Calculated properties

compound; symmetry; case; functional; remark; result
NiSi; Pnma, No. 62; Hf substitutional on Si; PBEsol on r2SCAN geometries; not checked against measurements; heat of solution of hafnium (references: bulk Hf and bulk Si) 0.96 eV
Si substituting for Hf at the 180° domain wall on (010) in ferroelectric orthorhombic (Pca2_1) Hf0.5Zr0.5O2; -; same tetragonal pattern either side, aligned polar layers, cations layer-ordered with planes alternating along c, biaxial strain of -1% across the polar axis, charge state 0, defect position (0, 0, 0) relative to the non-polar parent cell, one defect per 53 Å² of wall; LDA on r2SCAN+rVV10 geometries; "not checked against measurements; the wall slides freely from some places; the wall is held partway through a step, so it depends on the defects' spacing"; Eb to the domain wall (positive if attractive) 0.907 eV
Al2Au; Fm-3m, No. 225; vacancy-assisted Y migration, occupying the Al lattice site, associated with a missing Al atom; r2SCAN meta-GGA; -; "yttrium Bader net charge in the minimum-energy state 1.75 e; local magnetic moment on Y in the most stable configuration 0 μB; defect relaxation volume in the ground state 10.6 Å³; minimum Y-Au distance in the ground state 2.72 Å; minimum Y-Al distance in the ground state 3.18 Å"
pristine monoclinic HfO2(001); -; C atom (bonded to 3 H and Si, and to Hf of the surface) of intact adsorbed SiMe3(NHSiMe3), 0.95 nm⁻² coverage; HSE06 ΔSCF on r2SCAN+rVV10 geometries; "not checked against measurements; the surface is metastable, as it has a lower form; at best metastable, as a reacted form is lower; a bond of the surface opens"; core-level C 1s binding-energy shift (relative to C bonded to 3 H and Si in gaseous SiMe3(NHSiMe3)) 1.00 eV
amorphous 10:1:1 indium-gallium-zinc oxide; -; "In atom (neighbours O at 2.06, 2.07, 2.20 and 2.24 Å; nearest metal In at 2.98 Å; 1.99 Å from the defect) at an O vacancy holding one H (charge 0; as H on metal; the missing O was bonded to 4 In; nearest metals In at 1.9 Å, In at 2.0 Å, In at 2.5 Å, In at 2.9 Å and In at 4.1 Å)"; LAK on r2SCAN geometries; "not checked against measurements; a learned potential made the glass; it may ionize in a larger cell; the isotropic part lacks core polarization; this form is never the stable one in HSE06"; "¹¹⁵In hyperfine tensor average (Axx + Ayy + Azz)/3 1695 MHz; smallest-magnitude principal value of the ¹¹⁵In hyperfine tensor 1633 MHz; ¹¹⁵In A-tensor principal value (middle by absolute value) 1644 MHz; largest-magnitude principal value of the ¹¹⁵In hyperfine tensor 1807 MHz"
reaction AlH(Cp)* → AlH* + (Cp)* on Al/Ru-terminated RuAl(110); -; -; r2SCAN+rVV10//rev-vdW-DF2; "this method puts whole depositions too far uphill; an adsorbate's ring lies on the surface, and has nearly left its metal; the slab's lower magnetic state isn't used"; reaction energy at infinite separation of the adsorbed species -0.16 eV
3C-SiC; F-43m, No. 216; C vacancy, overall spin moment 1 μB when the defect charge is +1, 0 μB when it is 0; HSE06 hybrid DFT; -; "donor level (+/0) above Ev 1.82 eV; donor level (+/0) below Ec 0.41 eV"
thermal ALD of RuSi on Ru/Si-terminated CsCl-type RuSi(110) from Ru(Me-amd)2(CO)2, then SiH2I2; -; doses: 10 Pa for 2 s then 100 Pa for 10 s, with 5 s purges, Me-amd: N,N'-dimethylacetamidinate; a mean-field microkinetic model on optB88-vdW//rev-vdW-DF2 (worse than guessing on published processes); "this model missed its lab check; growth from the precursor alone may be false; the model has no sink for the precursor's carbon, so any that stays limits growth; some by-products' volatility is assumed; saturation is unsure, as dense layers rebuild the surface; no growth of RuSi, with solid Si3N4 favoured; that may be false, as this functional puts deposition too far uphill; not yet steady"; net growth per cycle of silicon at a deposition temperature of 200 °C 0.0099 atoms/nm²
wurtzite GaN; P63mc, No. 186; S–vacancy defect pair (S_N–V_Ga), charge 0, spin 1, about C1 symmetry, nucleus: Ga with 4 N at 1.93 to 1.96 Å, 1.93 Å from the atom with the most spin, the lower in isotropic coupling's size of 2 such; PBEsol on HSE06 geometries; -; "e²qQ/h for ⁶⁹Ga 10.8 MHz; site spin magnetisation (Voronoi-cell integration) -0.001 electrons"
additional lanthanum atom in the amorphous Y2Si2O7 matrix; -; charge state q = +2, electron chemical potential at midgap, average over the cells' most stable sites; HSE06 on r2SCAN geometries; "not checked against measurements; a learned potential made the glass; charge or spin leaves the guest in some cells"; formation energy with μ_La set to the energy of an isolated La atom -6.72 eV
Ge-I; -; As–vacancy defect pair (As_Ge–V_Ge), lattice parameters fixed at measured values, defect charge -2, total spin 1/2, approximate point group Cs; PBEsol on HSE06 geometries; "probably depends on the cell's size; sensitive to the k-mesh"; "total spin population on the As atoms 0.01 electrons; total spin population on the Ge atoms 0.99 electrons"
Au; Fm-3m, No. 225; sheared along [1-10] on (111), cell otherwise free to relax; DFT (PBEsol); so low a stress is rough, and there may be a later peak; "true stress in shear at 1.4% strain 0.22 GPa; true stress in shear at 3.5% strain 0.53 GPa; true stress in shear at 7% strain 0.81 GPa; true stress in shear at 8.8% strain 0.86 GPa; true stress in shear at 10.5% strain 0.84 GPa; true stress in shear at 14% strain 0.74 GPa"
OH-terminated α-quartz SiO2(0001) (geminal silanols, 9.7 OH/nm²); -; etch step (*O)2SiF2 + HCl(g) + NH3(g) → (*O)SiClF2 + *OH + NH3(g) (HCl breaking the Si-O back bond, with NH3 as the proton's relay), cell area 1.44 nm²; r2SCAN+rVV10; "not checked against measurements; a proton is already shared or passed in the adsorbed state"; energy change on co-adsorbing the two unreacted molecules (negative means bound) -1.66 eV
silicon nitride wet-etch step in which water, aided by H3PO4, cleaves the Si-N bond of the model cluster Si(OH)3-NHSi(NH2)3 in aqueous solution; -; 3 additional explicit waters, etchant concentration 1 mol/L, associative mechanism, alternative to the lowest-energy path located; ωB97M-V/C-PCM//B3LYP-D4; "this method missed its lab check; ωB97M-V's Si-N barriers are far below those from measured etch rates"; Gibbs free energy of activation ΔG‡ at 25 °C for the greatest climb from the reactants or any previously reached minimum 77.1 kJ/mol
Y at an Ta site in a-Ru37Ta37N26; -; averaged over sites; r2SCAN meta-GGA; "not checked against measurements; a learned potential made the glass; some hops differ from the host atom's; only 2 sites gave a value; sites were chosen for an easy hop of the host's atom"; "dopant–vacancy pair binding energy, adjacent Ta vacancy, positive if attractive -0.06 eV; relative activation energy for vacancy hopping vs Ta (barrier difference less binding) -1.01 eV"
1.5% biaxially compressed SiO2/Si(001); -; "Si atom (bonded to 4 O at 1.61 to 1.62 Å; bonded to the added O; 3.4 Å into the amorphous SiO2 from the interface) at interstitial O (charge -1; spin moment 1 μB; 4.1 Å into the amorphous SiO2 from the interface) in a stack"; PBEsol ΔSCF on HSE06 geometries; "atoms' shifts narrowly missed their lab check; one small model of the interface; the mean of any spin-split line; includes a wider rearrangement of the stack; atoms move off their sites; a lower structure may be missing; the frozen core made Si's shifts 12% too large in test molecules; not converged with the cell's size"; Si 2p CLS vs. the same atom with the defect absent -0.32 eV
gas-phase ligand-exchange reaction BBr(CH2CH3)2 + Zn(C2H5)2 → B(CH2CH3)3 + Zn(C2H5)Br; -; -; ωB97M-V//ωB97X-D3(BJ); not checked against measurements; enthalpy of activation at 298 K (singlet pathway, from separated reactants) -3.0 kJ/mol
amorphous ternary oxide containing gallium and zinc in a mole ratio of 2 to 1; -; "Ga atom (bonded to 4 O and 1 H; to 5 O without the defect; 1.76 Å from the defect) at interstitial H (charge -1; as H on metal; nearest metals Ga at 1.7 Å, Ga at 1.8 Å, Zn at 2.7 Å, Zn at 3.0 Å and Ga at 3.1 Å)"; r2SCAN meta-GGA; "such values missed their lab check; a learned potential made the glass; usually not the lowest form at this charge"; "C_Q (e²qQ/h) of ⁷¹Ga 6.3 MHz; EFG asymmetry parameter η 0.85"
TaIr; Pmma; -; RPBE + Boltzmann transport; "the same calculation in r2SCAN missed its lab check; the phonons aren't converged; the lattice has imaginary phonons at 295 K in one or more functionals; the mean free path is too short for Boltzmann transport to be reliable"; "phonon-limited electrical resistivity along a at 673 K 134 uOhm cm; ρb(673 K), phonon-limited 72.0 uOhm cm; c-axis phonon-limited resistivity at 673 K 77.4 uOhm cm; orientationally averaged phonon-limited resistivity at 673 K 87.4 uOhm cm"
rutile TiO2; P42/mnm, No. 136; Os substitutional on Ti, charge +2, spin 1, about C2h symmetry, nucleus: Ti with 6 O at 1.84 to 2.09 Å, 3.05 Å from the atom with the most spin, mean of 2 alike; PBEsol on HSE06 geometries; -; site spin magnetisation (Voronoi-cell integration) 0.016 electrons
fluorinated bixbyite In2O3(111), with 3.4 F per nm²; -; ligand transfer F* + SiCl3(CH3) → Cl* + SiFCl2(CH3), which hands Cl to a top In atom (originally bonded to 3 O and 3 F), 1.78 nm² cell; ωB97M-V//r2SCAN+rVV10; r2SCAN+rVV10 missed its lab check on barriers; "transition-state energy relative to the separated reactants 0.24 eV; barrier for the reverse step, starting from the adsorbed products 1.84 eV"
wurtzite-structure Al0.67Sc0.33N containing 4.17 at.% calcium and 4.17 at.% hafnium relative to total cations; -; zero pressure, one Al28Sc16Hf2Ca2N48 SQS, single-domain state; r2SCAN meta-GGA; not checked against measurements; "second-order elastic constant C11 284 GPa; second-order elastic constant C12 145 GPa; second-order elastic constant C13 130 GPa; second-order elastic constant C33 194 GPa; second-order elastic constant C44 96 GPa"
bare (100) face of TiN; -; Mg atom (bonded to 6 C, and to N of the surface) of intact adsorbed MgCp2, 0.86 nm⁻² coverage; r2SCAN+rVV10; partly dissociated, with a bond stretched by over 18%; "minimum Mg–C bond length 2.33 Å; Mg-C bond length (max) 2.39 Å; d(Mg–N_surf) 2.07 Å; Δz above the uppermost heavy atom of the adsorbate-free surface 2.2 Å"
diffusion of the pair of substitutional Ta and a vacancy on Si sites along the Σ11 (113)[1-10] symmetric tilt grain boundary in fluorite NiSi2; -; -; r2SCAN meta-GGA; not checked against measurements; E_segr vs the same defect in bulk NiSi2 (<0 = bound) -1.66 eV